First-principles data

DFT (r2SCAN) run on cubic Ga2La6NO in Fm-3m finished: atomic volume = 25.5 Å³/atom
DFT (r2SCAN) run on MgYCu2Ga2 in P-3m1 finished: atomic volume = 17.4 Å³/atom